Simulation summary

Within r²SCAN, a (11-20) slab of YAgAl4Ge2 (R-3m) (thickness t = 10.5 Å) is found to have an E_vac − EF of 4.3 eV.

A (1 0 1) slab of Ti5Mn4Fe (P4/mmm) (thickness t = 11.5 Å) was studied in r²SCAN (remark: doubtful), where its E_vac − EF equals 3.6 eV.

Within r²SCAN, the neutral Cr_Pt defect in CrPt2 (Fmmm) (36-atom simulation cell, Cr-rich chemical potentials) is found to have a formation energy of -0.1 eV.

Within r²SCAN, Hf3RhAu2Al3 (P-62m) is found to have a cell length a of 6.684 angstrom, a unit cell dimension c of 4.092 angstrom, a ρ of 11.68 g/cm³, a mean distance to the closest neighbouring atom of 2.648 angstrom and a closest atom–atom distance of 2.597 angstrom.

A (1 0 0) slab of CaAl2Te4 (P4/nbm) (thickness t = 8.0 Å) was studied in r²SCAN+D4, where its theoretical direct gap Eg,dir equals 2.417 eV.

Within HISS, a (11-20) slab of BaOsF6 (R-3) (thickness t = 3.7 Å) is found to have an E_vac − E_VBM of 7.4 eV.

BaSr3Ge2As4 (P21) was studied in HSE, where its strong-absorption onset (α = 10 μm⁻¹) equals 1.691 eV, its reflectance at 589 nm equals 35.50 %, its n(589 nm) equals 3.668, its optical constant k at λ = 589 nm equals 0.979, its n(193 nm) equals 1.520 and its optical constant k at λ = 193 nm equals 2.029.

Within LDA, Se substituting for Te (next to 1 Be) in BeCd4Te5 (Cm) (1 in 15) is found to have a theoretical max. energy gap near EF of 0.687 eV and a theoretical E_gap (HOMO-LUMO) of 0.687 eV.

The neutral C_i defect in GeSi7C2 (R3m) (pure-element reservoirs, 30-atom supercell) was studied in GGA-PBEsol, where its formation energy equals 1.7 eV.

Within optPBE-vdW, Co substituting for Ru in SrRu2GeP (I4mm) (1 in 10) is found to have a density of states within about 0.4 eV of the Fermi energy of 0.422 states/eV per atom.

Within LDA, the Sn_Si defect (next to 1 Mo, 5 Pt and 2 Si) in MoPt2Si3 (Pmc21) (on 1 of 12 sublattice sites) (remark: doubtful: it includes the strain energy of another functional's geometry) is found to have a substitutional energy of 1.1 eV.

Within BEEF-vdW, the neutral Ag_Sn defect (site 1 of 3) in Sr2Ag3AlSn4 (P-4m2) (supercell of 30 atoms) is found to have a density of states within about 0.4 eV of the Fermi energy of 0.313 states/eV per atom.